Calculated properties

[rev-vdW-DF2] CO/Mo(111): change in zero-point energy upon adsorption = 0.03 eV, net QTAIM charge on the adsorbate = -1.14 e, work function change upon adsorption at one adsorbate per 1.2 nm² = 0.17 eV, maximum harmonic vibrational wavenumber of the adsorbate = 1210 cm^-1
[rev-vdW-DF2] CH3NCH2* on ScSi(010) (Sc/Si termination, cell with c < a < b) (remark: the program warned about an electronic state): change in zero-point energy upon adsorption = -0.04 eV, net QTAIM charge on the adsorbate = -1.10 e, work function change upon adsorption at one adsorbate per 1.16 nm² = 0.41 eV, maximum harmonic vibrational wavenumber of the adsorbate = 2967 cm^-1
[rev-vdW-DF2] CH2CCH2 adsorbed on the Al-terminated θ-CuAl2(001) surface: change in zero-point energy upon adsorption = 0.07 eV, net QTAIM charge on the adsorbate = -1.60 e, work function change upon adsorption at one adsorbate per 1.46 nm² = -0.14 eV, maximum harmonic vibrational wavenumber of the adsorbate = 3035 cm^-1
[rev-vdW-DF2] SiH4 adsorbed on Mo/Si-terminated tetragonal MoSi2(110): change in zero-point energy upon adsorption = -0.04 eV, net QTAIM charge on the adsorbate = -0.42 e, work function change upon adsorption at one adsorbate per 1.25 nm² = 0.17 eV, maximum harmonic vibrational wavenumber of the adsorbate = 2072 cm^-1